Simulation summary

Calculations on orthorhombic Pt6Cu5Sb (Immm, #71) with r²SCAN yield a lattice parameter a of 3.992 Å, a unit-cell parameter b of 7.125 Å, a c of 11.94 Å, a density of 15.74 g cm⁻³, an average distance from each atom to its closest neighbor of 2.610 Å and a shortest nearest-neighbor distance of 2.572 Å.